Calculated properties

WC predicts that ScGaO₃ (R-3c) has a mean electron mass of 1.38 m_e.
HSE gives BaSrGe (F-43m) a mean electron mass of 0.96 m_e.
r²SCAN+D3(BJ)-ATM predicts that BaAlGaSiSe₆ (P1) has a mean electron mass of 0.44 m_e.
GLLB-SC gives SrMg₂AsP (P-3m1) (superlattice, 2/2 stacking) a mean electron mass of 0.42 m_e.
HISS predicts that CsRbGeBrCl3 (Imm2) has a mean electron mass of 0.20 m_e.
TASK gives BaSrSi (F-43m) a mean electron mass of 0.98 m_e.
r²SCAN gives Cd₇S₄Se₃ (R3m) a mean electron mass of 0.13 m_e.
HSE gives YScO₂H₂ (P-4m2) a mean electron mass of 0.79 m_e.
r²SCAN+D4 predicts that AgZn2AlS4 (I-42m) has a mean electron mass of 0.22 m_e.
r²SCAN+D4 gives ordered MgSe₁.₅S₀.₅ (Pm) a mean electron mass of 0.18 m_e.
r²SCAN gives Mg₆Se₄TeS (Cm) a mean electron mass of 0.23 m_e.
HSEsol predicts that Sr₂YFeO₆ (Fm-3m) (remark: not the ground state) has a mean electron mass of 0.93 m_e.
LDA gives Sr₂CaB₂O₆ (C2/m) a mean electron mass of 0.56 m_e.
SG4 predicts that YInCO (R-3m) has a mean electron mass of 0.22 m_e.
GGA-PBEsol gives LiBa₂AgSb₂ (P-6m2) a mean electron mass of 0.30 m_e.
r²SCAN gives In3GaAl3Sb7 (R3m) (remark: doubtful: the gap is so narrow that the bands may be inverted) a mean electron mass of 0.05 m_e.